{"compound": "Ta2W3", "space_group": "I4/mmm", "method": "r²SCAN+SOC", "density of states within about 0.2 eV of the Fermi energy [states/eV per atom]": 0.497}
{"compound": "Ga3PAs2", "space_group": "No. 71", "system": "on the lattice of In3PAs2", "method": "hybrid DFT (HSE06)", "density of states within about 0.2 eV of the Fermi energy [states/eV per atom]": 0.532}
{"compound": "ZnO2 (zinc dioxide)", "space_group": "No. 141", "method": "DFT (LDA)", "density of states within about 0.2 eV of the Fermi energy [states/eV per atom]": 1.092}
{"compound": "Pd4Ni3Ga", "space_group": "I4/mmm", "method": "MS-PBEl", "density of states within about 0.2 eV of the Fermi energy [states/eV per atom]": 0.886, "near-E_F spin polarization [%]": -73.76, "largest on-site spin moment [Bohr magnetons]": 0.946}
{"compound": "Ag4In3Sn2Sb", "space_group": "No. 156", "method": "DFT (PBEsol)", "density of states within about 0.2 eV of the Fermi energy [states/eV per atom]": 0.375}
{"compound": "LaCdIn2Al4", "space_group": "P4/mmm", "system": "+3% uniaxial strain along [110]", "method": "hybrid DFT (HSE06)", "density of states within about 0.2 eV of the Fermi energy [states/eV per atom]": 0.287}
{"compound": "C40 TaSi2", "space_group": "P6422", "system": "-1% uniaxial strain along [11-20]", "method": "AM05", "density of states within about 0.2 eV of the Fermi energy [states/eV per atom]": 0.374, "strain energy [meV/atom]": 1.750, "uniaxial normal stress (compression negative) [GPa]": -3.840}
{"compound": "Rh7Ni2", "space_group": "No. 162", "method": "DFT (PBEsol)", "density of states within about 0.2 eV of the Fermi energy [states/eV per atom]": 1.672, "near-E_F spin polarization [%]": 0.49, "isotropic shear modulus μ (Hill approximation) [GPa]": 144.4, "modulus of elasticity (Hill average) [GPa]": 369.1, "elastic stiffness c11 [GPa]": 498.1, "elastic stiffness c12 [GPa]": 190.3}